Calculated properties

bare TiN(100), bis(acetylacetonato)dicarbonylruthenium adsorbed on a full inhibitor layer of bis(dimethylamino)dimethylsilane (bound by SiMe2(NMe2)2 → SiC4H12N* + C2H6N*; 1.1 per nm²), 1.78 nm² cell
functional: transition-state theory on optB88-vdW//r2SCAN+rVV10
remark: not checked against measurements; with estimated vibrations
Arrhenius activation energy of molecular desorption (250 °C): 1.34 eV
log10 of the rate constant of molecular desorption in s⁻¹ (150 °C): 6.1
log10 of the rate constant of molecular desorption in s⁻¹ (250 °C): 9.2
log10 of the rate constant of molecular desorption in s⁻¹ (350 °C): 11.3

amorphous SiO2 with 4.1 OH per nm², dicarbonyl(methylcyclopentadienyl)(nitrosyl)molybdenum adsorbed on a full inhibitor layer of acetic acid (bound by AcOH + OH* → C2H3O2* + H2O; 3.4 per nm²), 1.45 nm² cell
functional: transition-state theory on HSE06-D3(BJ)//r2SCAN+rVV10
remark: not checked against measurements; one patch of a glass that a learned potential made; the slab has a lower form; with estimated vibrations
Arrhenius activation energy of molecular desorption (250 °C): 0.65 eV
log10 of the rate constant of molecular desorption in s⁻¹ (150 °C): 10.1
log10 of the rate constant of molecular desorption in s⁻¹ (250 °C): 11.6
log10 of the rate constant of molecular desorption in s⁻¹ (350 °C): 12.6

bare Ru(0001), bis(hexafluoroacetylacetonato)copper adsorbed on a full inhibitor layer of (dimethylamino)trimethylsilane (bound by SiMe3(NMe2) → SiC5H14N* + ½ H2; 1.9 per nm²), less one molecule per cell,, 1.57 nm² cell
functional: transition-state theory on rev-vdW-DF2//r2SCAN+rVV10
remark: not checked against measurements; with estimated vibrations
Arrhenius activation energy of molecular desorption (250 °C): 3.15 eV
log10 of the rate constant of molecular desorption in s⁻¹ (150 °C): -16.2
log10 of the rate constant of molecular desorption in s⁻¹ (250 °C): -9.0
log10 of the rate constant of molecular desorption in s⁻¹ (350 °C): -4.1

amorphous HfO2 surface with an OH density of 6.7 nm⁻², tricarbonyl(cycloheptatriene)molybdenum adsorbed, 1.19 nm² of surface per supercell
functional: transition-state theory on r2SCAN+rVV10
remark: not checked against measurements; one patch of a glass that a learned potential made
Arrhenius activation energy of molecular desorption (250 °C): 1.10 eV
log10 of the prefactor of molecular desorption in s⁻¹ (250 °C): 18.4
log10 of the rate constant of molecular desorption in s⁻¹ (150 °C): 5.2
log10 of the rate constant of molecular desorption in s⁻¹ (250 °C): 7.7
log10 of the rate constant of molecular desorption in s⁻¹ (350 °C): 9.4
log10 of the rate constant of molecular desorption in s⁻¹ (450 °C): 10.6

clean Cu(111), HfCl4 adsorbed on a full inhibitor layer of 1,3-diisopropylimidazol-2-ylidene (bound by IiPr → IiPr*; 1.3 per nm²), less one molecule per cell,, 1.48 nm² of surface per supercell
functional: transition-state theory on optB88-vdW//r2SCAN+rVV10
remark: not checked against measurements; with estimated vibrations
Arrhenius activation energy of molecular desorption (250 °C): 1.19 eV
log10 of the rate constant of molecular desorption in s⁻¹ (150 °C): 2.7
log10 of the rate constant of molecular desorption in s⁻¹ (250 °C): 5.4
log10 of the rate constant of molecular desorption in s⁻¹ (350 °C): 7.2

bare Mo(110), MoCl5 adsorbed on a full inhibitor layer of hexanethiol (bound by HexSH → C6H13S* + ½ H2; 5.9 per nm²), less one molecule per cell,, 1.54 nm² cell
functional: transition-state theory on r2SCAN+rVV10
remark: not checked against measurements; it binds more strongly between the inhibitors; the adsorbed precursor is ionized, so this holds only at about one per cell; the reference layer relaxed to a lower form; with estimated vibrations
Arrhenius activation energy of molecular desorption (400 °C): 1.66 eV
log10 of the prefactor of molecular desorption in s⁻¹ (400 °C): 16.8
log10 of the rate constant of molecular desorption in s⁻¹ (250 °C): 0.8
log10 of the rate constant of molecular desorption in s⁻¹ (400 °C): 4.4
log10 of the rate constant of molecular desorption in s⁻¹ (550 °C): 6.7

W(110)-(2×1)-O (0.5 ML, threefold hollow sites), HfCl4 adsorbed on a full inhibitor layer of aniline (bound by aniline → C6H6N* + ½ H2; 3.5 per nm²), less one molecule per cell,, 1.70 nm² of surface per supercell
functional: transition-state theory on rev-vdW-DF2//r2SCAN+rVV10
remark: not checked against measurements; the inhibitors move aside, over an unknown barrier; with estimated vibrations
Arrhenius activation energy of molecular desorption (250 °C): 0.51 eV
log10 of the rate constant of molecular desorption in s⁻¹ (150 °C): 11.2
log10 of the rate constant of molecular desorption in s⁻¹ (250 °C): 12.4

hydroxyl-covered wurtzite ZnO(0001) (bridging OH coverage 5.6 nm⁻²), tetrakis(dimethylamido)hafnium adsorbed on a full inhibitor layer of (dimethylamino)trimethylsilane (bound by SiMe3(NMe2) + H* → SiC3H9* + C2H7N; 2.8 per nm²), less one molecule per cell,, 1.44 nm² of surface per supercell
functional: transition-state theory on optB88-vdW//r2SCAN+rVV10
remark: not checked against measurements; the polar slab has an unscreened field; with estimated vibrations
Arrhenius activation energy of molecular desorption (250 °C): 1.75 eV
log10 of the rate constant of molecular desorption in s⁻¹ (150 °C): 3.7
log10 of the rate constant of molecular desorption in s⁻¹ (250 °C): 7.7
log10 of the rate constant of molecular desorption in s⁻¹ (350 °C): 10.4

clean Co(0001), bis(ethylcyclopentadienyl)ruthenium adsorbed on a full inhibitor layer of bis(dimethylamino)dimethylsilane (bound by SiMe2(NMe2)2 → SiC6H17N2* + ½ H2; 0.7 per nm²), 1.47 nm² of surface per supercell
functional: transition-state theory on r2SCAN+rVV10
remark: not checked against measurements; with estimated vibrations
Arrhenius activation energy of molecular desorption (250 °C): 0.96 eV
log10 of the rate constant of molecular desorption in s⁻¹ (150 °C): 6.8
log10 of the rate constant of molecular desorption in s⁻¹ (250 °C): 9.0
log10 of the rate constant of molecular desorption in s⁻¹ (350 °C): 10.5

amorphous Al2O3 surface with an OH density of 7.2 nm⁻², (cyclopentadienyl)indium adsorbed on a full inhibitor layer of (dimethylamino)trimethylsilane (bound by SiMe3(NMe2) + H* → SiC3H9* + C2H7N; 2.7 per nm²), 1.11 nm² of surface per supercell
functional: transition-state theory on r2SCAN+rVV10
remark: not checked against measurements; one patch of a glass that a learned potential made; the slab has a lower form; with estimated vibrations
Arrhenius activation energy of molecular desorption (250 °C): 0.48 eV
log10 of the prefactor of molecular desorption in s⁻¹ (250 °C): 16.1
log10 of the rate constant of molecular desorption in s⁻¹ (150 °C): 10.4
log10 of the rate constant of molecular desorption in s⁻¹ (250 °C): 11.5
log10 of the rate constant of molecular desorption in s⁻¹ (350 °C): 12.2

clean Rh(111), tetrakis(dimethylamido)hafnium adsorbed, 0.99 nm² of surface per supercell
functional: transition-state theory on optB88-vdW//r2SCAN+rVV10
remark: not checked against measurements; crowded by its periodic images; its electronic state is in doubt; r2SCAN+rVV10's magnetism here may be an artefact
Arrhenius activation energy of molecular desorption (250 °C): 3.29 eV
log10 of the rate constant of molecular desorption in s⁻¹ (150 °C): -15.6
log10 of the rate constant of molecular desorption in s⁻¹ (250 °C): -8.1
log10 of the rate constant of molecular desorption in s⁻¹ (350 °C): -3.0
log10 of the rate constant of molecular desorption in s⁻¹ (450 °C): 0.6